Q: What does PBE give for a Ti2CN(11-20) slab (No. 166) (9.1 Å film)?
A: The workfunction is 3.63 eV.